HSE06 hybrid DFT run on bixbyite In₂O₃ (space group No. 206), gold substituting for indium (Au_In), In site, CN = 6 (O), d_avg = 2.18 Å, M = 1 μB (q = +1), 0 μB (q = 0), metastable at q = 0 (remark: one charge is never the lowest (negative U)) finished: E(+/0) - E_VBM = 1.60 eV, donor ionization energy (+/0) = 1.00 eV
RPBE//r²SCAN+rVV10 run on hydroxylated m-HfO₂(001) with 7.6 bridging OH per nm², reaction O-H* + O-SiH(NMe2)2* → (O)2SiH(NMe2)* + HNMe2 (later ligand exchange; following O-H* + SiH(NMe2)3 → O-SiH(NMe2)2* + HNMe2; the grafted Si is bonded to one O of the surface), 1.06 nm² supercell (remark: r2SCAN+rVV10 missed its lab check on barriers; a higher saddle may lie on the way; a lower path may exist; the path ends above the lowest product, and the step's own rise may be far lower) finished: overall kinetic barrier (largest E_later − E_earlier over all pairs of states, counting desorption) = 0.70 eV
HSE06 on r²SCAN geometries run on amorphous oxide with a metal composition of In:Ga:Zn = 3:1:1, H atom (neighbours Zn at 1.75 Å (which has 3 O), In at 1.83 Å (4 O); nearest O at 2.50 and 2.54 Å) at an O vacancy holding two H (charge 0; as two H on metals; the missing O was bonded to 4 In; nearest metals In at 2.1 Å, In at 2.2 Å, In at 2.4 Å, In at 2.6 Å and In at 3.8 Å) (remark: such values missed their lab check, which had only other elements; a learned potential made the glass; the structure isn't a minimum in HSE06) finished: ²H quadrupolar coupling constant (C_Q) = 0.063 MHz, quadrupolar asymmetry parameter η_Q = 0.21
ωB97X-D3(BJ) run on the reactant complex of the gas-phase ligand exchange Ta(CH3O)5 + Zn(C2H5)2 → Ta(C2H5)(CH3O)4 + Zn(C2H5)(CH3O), singlet finished: distance between the Zn and O atoms that become bonded in the reaction = 2.41 Å, Zn–O Mayer BO (bond made in the reaction) = 0.08
rev-vdW-DF2 run on AlCpCl2 adsorbed on Al/Cu-terminated η2-CuAl(001) (axes b < c < a) finished: nearest-neighbour Al_ads–Cu_surf distance = 2.31 Å, shortest Al-Al bond length at the adsorbate/surface interface = 2.96 Å, nearest-neighbour Cl_ads–Al_surf distance = 2.44 Å, adsorbate Al–C bond length = 2.08 Å, length of the longest C-C bond within the adsorbed species = 1.46 Å, maximum Al–Cl bond distance in the adsorbate = 2.32 Å
ωB97X-D3(BJ) run on transition state of the gas-phase ligand exchange Si(CH3)3(N(CH3)2) + GeH4 → SiH(CH3)2(N(CH3)2) + GeH3CH3, singlet reaction channel finished: forming Ge–C bond length = 2.33 Å, Mayer's bond order for the nascent germanium-carbon bond = 0.48
HSE06 hybrid DFT run on Si-I, zinc on a lattice site next to tellurium on a lattice site (Zn_Si–Te_Si), energetically preferred configuration in each charge state finished: CTL (+1/0) referenced to the valence band edge, cell volume changed hydrostatically by -1.5% = 0.015 eV, CTL (+1/0) referenced to the valence band edge, cell volume changed hydrostatically by +1.5% = 0.034 eV, thermodynamic transition level (+1/0) relative to the valence band maximum, uniaxial stress along [110] giving +1% strain, energetically preferred orientation = 0.016 eV
HSE06 hybrid DFT run on m-ZrO₂, niobium substituting for zirconium next to gallium substituting for zirconium (Nb_Zr–Ga_Zr), energetically preferred configuration in each charge state (remark: the pair may not be bound; its two charges lie on unlike sites or axes; not checked against measurements) finished: E(−/2−) - E_VBM = 4.67 eV, rate of change with pressure of E_T − E_V for the (-1/-2) level = 18 meV/GPa, linear pressure coefficient of E_CBM − ε(-1/-2) = -21 meV/GPa
PBEsol on HSE06 geometries run on zinc-blende GaAs (space group F-43m), Pt on Ga's site, charge +1, spin 1, about Cs symmetry, nucleus: As with 4 Ga at 2.45 to 2.46 Å, 6.16 Å from the atom with the most spin, mean of 2 alike (remark: the ground state is unsure; sensitive to the k-mesh) finished: Voronoi spin population of the atom = 0.027 electrons
r2SCAN meta-GGA run on GaSb (space group No. 216), sulfur on the antimony sublattice at the Ga-core 30° Shockley partial dislocation, Burgers vector 1/6⟨112⟩, line along ⟨110⟩, glide plane (111), core structure: glide set, with its core atoms paired along the line, one defect per 17.3 Å of line finished: S nearest-neighbour distance at the dislocation core (q = +1) = 2.48 Å, Löwdin charge on S at the dislocation core in charge state +1 = -0.10 e, distance of the lowest-energy site from the dislocation core centre, charge state +1 = 3.2 Å, excess Voronoi volume of its most stable site in the clean dislocation core, for charge state +1 = 0.3 %
HSE06 hybrid DFT run on MgO (space group No. 225), interstitial helium atom (Heᵢ), most stable configuration on the diffusion path (remark: not checked against measurements) finished: principal value of the isotropic elastic dipole tensor, P, for q = 0 (positive = expansive) = 6.9 eV
r2SCAN meta-GGA run on lattice diffusion of H in Al (remark: this method missed its lab check) finished: E(substitutional H) − E(most stable H state there) = 0.32 eV, energy difference between interstitial H and the most stable state of H there = 0.00 eV
r2SCAN meta-GGA run on amorphous oxide with a metal composition of In:Ga:Zn = 1:4:1, O atom (bonded to 1 In and 2 Ga; 3.50 Å from the defect) at an O vacancy (charge +2; the missing O was bonded to 1 Ga and 2 Zn; nearest metals Ga at 2.2 Å, Zn at 2.4 Å, Zn at 2.6 Å, Ga at 3.2 Å and Ga at 3.5 Å) (remark: not checked against measurements; a learned potential made the glass; includes a lasting rearrangement of the glass; without the cell's charged background, about 0.2 eV higher per unit of positive charge; with the core hole its sign may differ) finished: initial-state oxygen 1s core-electron binding energy minus its mean value in the film without defects = 0.25 eV, initial-state O 1s core-level binding energy shift relative to the same atom in the defect-free structure = 0.05 eV
harmonic transition-state theory on optB88-vdW//rev-vdW-DF2 run on SiHCl₃* dissociation to SiCl₃* + H* on the Co/Si termination of CoSi(100), EtCp-precovered at 1.9 nm⁻², surface cell area 1.56 nm² (remark: the same calculation in rev-vdW-DF2 missed its lab check on clean surfaces' barriers; it may split as it lands; may be too fast, as any rise to the separated fragments isn't counted) finished: log10(k_1/s⁻¹), forward step, T = 200 °C = 7.6, log10(k_1/s⁻¹), forward step, T = 300 °C = 8.5, log10(k_1/s⁻¹), forward step, T = 400 °C = 9.1
DD-r²SCAN run on α-quartz SiO2 (space group P3221), Sn on Si's site next to Zr on Si's site, in its lowest form at each charge (remark: the pair may not be bound; not checked against measurements) finished: E(+/0) - E_VBM = 2.40 eV, rate of change with pressure of E_T − E_V for the (+1/0) level = 129 meV/GPa, linear pressure coefficient of E_CBM − ε(+1/0) = 0 meV/GPa
DD-PBE0 on HSE06 geometries run on wurtzite AlN (space group P63mc), Mn on Al's site, charge +1, spin 3/2, about Cs symmetry, nucleus: Al with 4 N at 1.87 to 1.94 Å, 3.11 Å from the atom with the most spin, mean of 2 alike (remark: the isotropic part lacks core polarization) finished: a_iso(²⁷Al) = 6.45 MHz, b(²⁷Al) = (A_∥ − A_iso)/2 = 0.92 MHz
HSE06 ΔSCF on r²SCAN geometries run on amorphous Ga-Zn-O with Ga:Zn = 1:1, O atom (neighbours Ga at 1.85 Å (which has 5 O), Ga at 1.97 Å (5 O), Zn at 2.00 Å (5 O)), defect-free quenched configuration #5 (remark: not checked against measurements; a learned potential made the glass) finished: E_B(O 1s) − ⟨E_B(O 1s, defect-free film)⟩ = -0.78 eV
HSE06 ΔSCF on r²SCAN+rVV10 geometries run on clean (101̄0) surface of GaN, surface N atom (bonded to 3 Ga, and to W of the adsorbate; 0.1 Å above the adsorbate-free surface's top heavy atom) beside intact adsorbed WF6, adsorbate coverage of 1.01 per nm² (remark: its lab check passed, but had no case like this; partly dissociated, with a bond stretched by over 18%) finished: N 1s binding energy (referenced to the vacuum level of the adsorbate-free surface, calibrated to one measured line) = 402.77 eV, ΔE_B(N 1s) relative to the substrate line = 0.98 eV
HSE06 hybrid DFT run on La on Si's site near the interface of SiO2 on Si0.75Ge0.25(001) strained to Si, 1.7 Å into the amorphous SiO2 from interface 1, at a site bonded to 4 O, Fermi level at the VBM of Si0.75Ge0.25, against double hcp La and Si (remark: one site in one model; a hybrid's energy for a metal is a doubtful reference; not checked against measurements) finished: formation energy, charge state -1 = 0.36 eV
TASK run on interstitial O atom in the vicinity of the a-HfO₂/a-InGa₃Zn₂O₈ interface, 1.0 Å from interface 2 inside amorphous InGa₃Zn₂O₈, coordinated by 1 Hf + 1 In + 2 O in the +2 charge state and by 2 Hf + 1 In in the -2 state (remark: one site in one model; the defect moves or rebonds away from this site; not converged with the cell's size; the same calculation in HSE06 missed its lab check) finished: effective correlation energy U_eff at charge state -1 = -1.40 eV
a mean-field microkinetic model on r²SCAN+rVV10//rev-vdW-DF2 (worse than guessing on published processes) run on CpNi(allyl)/AlH(CH₃)₂ thermal ALD process for NiAl on Al-terminated NiAl(100), doses: 10 Pa for 2 s then 100 Pa for 10 s, with 5 s purges (remark: this model missed its lab check; growth from the precursor alone may be false; the precursor already loosens a ligand as it lands; the model has no sink for the precursor's carbon, so any that stays limits growth; saturation is unsure, as dense layers rebuild the surface; the cycles deposit an excess of the co-reactant's metal, off the film's composition, with solid C favoured; the co-reactant alone keeps depositing its own metal) finished: net per-cycle Al growth at 300 °C = 78000 atoms/nm², net per-cycle Ni growth at 300 °C = 0.51 atoms/nm², net per-cycle Al growth at 400 °C = 1e+06 atoms/nm², net per-cycle Ni growth at 400 °C = 0.17 atoms/nm²
HSE06 hybrid DFT run on cubic ZnS, migration of the chlorine interstitial, path: the lowest for long-range travel, charge +1 (remark: not checked against measurements) finished: migration energy ΔE_m = 0.74 eV
RPBE run on MoSi₂ (space group No. 139), molybdenum interstitial (Moᵢ) (remark: the same calculation in r2SCAN missed its lab check on diffusion in compounds; its lowest form is Mo on Si's site plus Si interstitial; a lower path may exist; may not be converged with the cell's size) finished: Q⊥c (formation plus migration), stoichiometric crystal at 300 °C = 9.38 eV, Q∥c (formation plus migration), stoichiometric crystal at 300 °C = 10.56 eV
harmonic transition-state theory on RPBE//rev-vdW-DF2 run on RhCl(CO)₂ + Si → Rh(CO)₂ + SiCl reaction with all species adsorbed on Rh(111) (remark: a ligand is bound by another atom than usual) finished: log10 of the reverse rate coefficient in s⁻¹ per surface site at 300 °C, for unit coverages of the reacting species = 5.0
HISS run on anatase TiO₂ (space group No. 141), nitrogen substituting for oxygen (N_O), total spin moment of 1 μB in the 0 charge state and 0 μB in the -1 charge state (remark: one charge is never the lowest (negative U)) finished: total mass-weighted distortion ΔQ (0/-1) = 1.71 amu^½ Å, maximum atomic displacement between charge states 0 and -1 = 0.13 Å
HSE06 hybrid DFT run on self-trapped holes (a peroxide at charge +2) in amorphous InGaZnO4 (cooled at 270 K/ps), on atoms within a few Å of an O site at the top of the valence band, originally bonded to Zn at 1.94 Å, Zn at 1.99 Å, Zn at 2.00 Å, In at 2.22 Å (remark: a learned potential made the glass; not checked against measurements, and a related check on crystals missed; one site in one model) finished: E_CBM - E(2+/0) = 1.28 eV, E(2+/0) - E_VBM = 1.32 eV
ωB97M-V/SMD//B3LYP-D4 run on aqueous AlCl₂(H₂O)-NHAl(OH)₂(H₂O) + HF reaction (Al–N cleavage, AlN cluster model), with 3 extra explicit water molecules and 1 M etchant, route where the new group first attaches to the metal (remark: this method missed its lab check; includes the metal's uptake of water; the metal may hold too few waters; forms with a further bridge, which can be much lower, were left out) finished: electronic complexation energy (reactant complex minus separated reactants) = -91.1 kJ/mol, electronic energy ΔE of transition state 1 (hydrogen transfer and Al–F bond formation) referenced to the free reactants = -51.1 kJ/mol, electronic energy ΔE of the intact-bond intermediate with a new non-aqua ligand on the metal, measured from the isolated reactants = -131.7 kJ/mol, ΔE(TS2, Al–N cleavage) relative to separated reactants = -54.8 kJ/mol, electronic energy ΔE of the product complex referenced to the free reactants = -183.5 kJ/mol
rev-vdW-DF2 run on the reaction H2O* → OH* + H* on Ru(10-15) precovered with 1.8 (Cp) per nm², 1.69 nm² cell (remark: not checked against measurements) finished: reaction energy with each species adsorbed separately = -1.07 eV
RPBE on r²SCAN geometries run on Ta2C (space group P-3m1), Pd on Ta's site, rich limits set by the pure elements or spontaneous vacancies, ignoring other compounds (remark: not checked against measurements) finished: solution energy of Pd under Ta-rich conditions, relative to bulk Pd = 2.53 eV, solution energy of Pd under C-rich conditions, relative to bulk Pd = 1.54 eV
G0W0@ωB97X-D3(BJ)//ωB97X-D3(BJ) run on gaseous SbCl3(OH2), name: aquatrichloroantimony (remark: not checked against measurements) finished: binding energy of occupied level 14, counted from the highest, with levels of like energy grouped = 25.8 eV, binding energy of occupied level 15, counted from the highest, with levels of like energy grouped = 33.3 eV
HSE06 hybrid DFT run on Si vacancy defect near the (111) Si/SiO₂ interface, Si side of interface 1, depth 4.0 Å, site with 4 Si neighbors, E_F = E_VBM of Si, Si reference (remark: one site in one model; a nearby site is lower; a lower state of another sort isn't counted; not checked against measurements) finished: formation energy, charge state +2 = 4.55 eV, formation energy, charge state +1 = 4.22 eV, formation energy, charge state -1 = 4.89 eV, formation energy, charge state -2 = 6.04 eV
HSE06 hybrid DFT run on Al₂SbAs (space group No. 115), palladium substituting for aluminum (Pd_Al), alloy with an ordered atomic arrangement finished: nearest-neighbour Pd–As distance, charge state -2 = 2.49 Å, Pd displacement from the ideal lattice site, charge state -2 = 0.14 Å